Within PBE+D3, ferroelectric LN in R3c, no. 161 is found to have an effective isotropic shear modulus μ of 63.4 GPa, an isotropic Young's modulus of 161 GPa, a ν_iso of 0.268, a C11 of 202 GPa, a C12 of 66.1 GPa and a C13 of 68.7 GPa. When it is measured, the shear modulus is 68 GPa, the Young's modulus is 170 GPa, the Poisson's ratio is 0.258 (trigonal, single crystal, 293 K, Hill average of single-crystal constants, adiabatic, resonance), the C11 is 203 GPa (single crystal), the C12 is 53 GPa (trigonal, single crystal, 298 K) and the C13 is 75 GPa (single crystal, constant field).

Pb2NbO2(SeO3)2Cl in P2_1, no. 4 was studied in HSEsol, where its lattice constant a equals 8.599 Å, its b lattice parameter equals 5.376 Å, its lattice constant c equals 10.692 Å and its beta equals 112.37 degrees.